Calculated properties

Calculations on an O atom (of a hydroxyl; neighbours Ga at 1.89 Å (which has 4 O), Zn at 1.97 Å (4 O); H at 0.966 Å; 0.97 Å from the defect) at an O vacancy holding two H (charge +2; as one H on metal and a hydroxyl; the missing O was bonded to 2 Ga and 1 Zn; nearest metals Ga at 1.7 Å, Ga at 1.9 Å, In at 4.0 Å, Ga at 4.0 Å and Zn at 4.2 Å) in reduced-density amorphous InGaZnO₄ (ρ = 5.24 g cm⁻³) with HSE06 ΔSCF on r2SCAN geometries (remark: a learned potential made the glass; without the cell's charged background, about 0.2 eV higher per unit of positive charge) yield a core-electron binding energy shift ΔCEBE of O 1s from the O mean in the defect-free film of 2.37 eV.
Calculations on an O atom (bonded to 3 Ga; 3.38 Å from the defect) at an O vacancy holding one H (charge -1; as H on metal; the missing O was bonded to 4 Ga; nearest metals Ga at 1.9 Å, Ga at 2.1 Å, Ga at 2.2 Å, Ga at 2.3 Å and Ga at 3.2 Å) in amorphous Ga2O3 with HSE06 on r2SCAN geometries (remark: such values missed their lab check; a learned potential made the glass; metals trap two of the electrons, and in HSE06 such forms are almost never as stable as charge +1) yield a C_Q(¹⁷O) of 3.81 MHz.